Calculated properties

a wurtzite Al0.67Sc0.33N(0001) capacitor with short-circuited Mo(110) electrodes (8 cation planes thick, ordered alloy with zigzag chains of the rarer cation, bcc Mo strained to fit the film, abrupt single-domain model, with Ta in place of the metal of the electrode's first plane at its top interface, polarized away from the top interface, at the interface that the polarization points away from) was studied in r2SCAN+rVV10 (remark: not checked against measurements), where its interfacial N–Ta contact density (N in the film, Ta in the electrode) equals 19.3 per nm², its closest N(film)···Ta(electrode) contact equals 2.07 Å, its average length of interfacial contacts between N atoms of the film and Ta atoms of the electrode equals 2.35 Å, its interfacial Al–Ta contact density (Al in the film, Ta in the electrode) equals 19.3 per nm², its closest Al(film)···Ta(electrode) contact equals 2.73 Å and its average length of interfacial contacts between Al atoms of the film and Ta atoms of the electrode equals 3.07 Å.